1. Fe4Ni3 (R3m), (11-20) surface, 6.2 Å film: r2SCAN meta-GGA work function 4.01 eV
2. cadmium zinc sulfide (CdZn$_{5}$S$_{6}$) (R3, no. 146), neutral H interstitial defect, cell size N$_{atoms}$ = 24: r2SCAN meta-GGA largest shift of a host atom 0.584 Å
3. W$_{2}$Ru$_{5}$Ir intermetallic (I4/mmm, no. 139): HSE06 hybrid DFT density of states within about 0.4 eV of the Fermi level 0.608 states/eV per atom
4. Hf$_{6}$Re$_{2}$WPt$_{3}$ intermetallic (Cmmm, no. 65): r2SCAN meta-GGA bulk modulus 202 GPa
5. BaSrRhGe (R3m), (11-20) surface, 6.5 Å film: HSEsol+SOC work function 2.54 eV
6. Mg$_{7}$Sc intermetallic (I4/mmm, no. 139), neutral Mg vacancy (next to 12 Mg), cell size N$_{atoms}$ = 72: r2SCAN meta-GGA mean outward shift of the defect site's first shell of neighbours -0.019 Å, largest shift of a host atom 0.066 Å
7. RbK3Ag2Sb2 (Pm), neutral K vacancy (site 3 of 3), 32-atom cell: HLE17 largest spin moment on one atom 0.180 μB
8. TiVO4 (C2/m): GGA-PBEsol energy of formation -2.76 eV/atom
9. PbZnCd$_{2}$SSe$_{3}$ (Pm, no. 6): BLYP volume 30.7 Å³/atom
10. ZrRuFeSn intermetallic (F-43m, no. 216), (1 1 0) face, 11.1 Å thick film: BEEF-vdW density of states within about 0.2 eV of the Fermi level 0.667 states/eV per atom, spin polarisation near the Fermi level -48.82 %, largest spin moment on one atom 2.107 μB
11. calcium manganese aluminum oxide (Ca$_{2}$MnAlO$_{5}$) (Cm, no. 8): r2SCAN meta-GGA lattice constant a 7.671 Å, lattice constant b 14.59 Å, lattice constant c 5.286 Å
12. vanadium nickel germanide (VNiGe) (Pnma, no. 62), (1 1 0) face, 7.7 Å thick film: r2SCAN meta-GGA surface energy 2.16 J/m2
13. Mg$_{6}$ZnIn$_{2}$ intermetallic (P-62m, no. 189), neutral In vacancy, relative to the pure elements, supercell of 27 atoms: HSE06 hybrid DFT (remark: doubtful: it includes the strain energy of another functional's geometry) defect formation energy 1.07 eV
14. SrAsF (Cmcm, no. 63): MS1 density of states within about 0.4 eV of the Fermi level 0.157 states/eV per atom
15. LiYB$_{4}$H$_{16}$ (P-42m, no. 111), neutral H vacancy (site 1 of 3), relative to the pure elements, supercell of 44 atoms: PET-OMat-S (machine-learned potential) (remark: doubtful: it includes the strain energy of another functional's geometry) defect formation energy 1.88 eV
16. Ti$_{5}$MnIr$_{6}$ intermetallic (P2/m, no. 10), vanadium-on-Ti substitution (next to 8 Ir and 4 Ti), 1 out of 10: GGA-PBEsol (remark: not the ground state) density of states within about 0.4 eV of the Fermi level 0.818 states/eV per atom, spin polarisation near the Fermi level -11.26 %, net spin moment of the cell 7.239 μB, largest spin moment on one atom 3.156 μB
17. TiTaNb$_{2}$Co$_{8}$ intermetallic (P-4m2, no. 115), W-on-Nb substitution, 1 out of 4: MS0 (remark: doubtful) net spin moment of the cell 21.1 μB
18. HgGa$_{4}$Sb$_{4}$Te(11-20) (R3m, no. 160), 8.7 Å thick film: DFT-LDA ionization energy 4.83 eV
19. manganese platinum oxide (MnPt$_{3}$O$_{8}$) (R-3m, no. 166): optB88-vdW (remark: not the ground state) net moment 0.25 μB/atom
20. tungsten phosphide (W$_{2}$P$_{3}$) (C2/m, no. 12): GGA-PBEsol density of states within about 0.4 eV of the Fermi level 0.359 states/eV per atom
21. Cd2Hg3ZnS6 (P3m1), As substituting for S (site 5 of 6), 1 in 24: r2SCAN meta-GGA lattice constant a 4.104 Å, lattice constant c 20.41 Å, mean distance from the doped site to its 4 nearest neighbours 2.566 Å, change in volume per atom 0.347 %
22. Ba$_{8}$Sb$_{5}$Te (I-4, no. 82), neutral Sb vacancy (site 2 of 2), relative to the pure elements, supercell of 28 atoms: r2SCAN meta-GGA defect formation energy 1.60 eV
23. Pb$_{2}$SnSeTe$_{2}$ (P3m1, no. 156), neutral Se on the Sn site, cell size N$_{atoms}$ = 24: r2SCAN meta-GGA (remark: doubtful) largest spin moment on one atom 0.591 μB
24. Zr$_{3}$In intermetallic (I4/mmm, no. 139), neutral Zr vacancy (site 2 of 2), 36-atom cell, Zr-rich growth conditions: PET-OMAD-S (machine-learned potential) defect formation energy 2.09 eV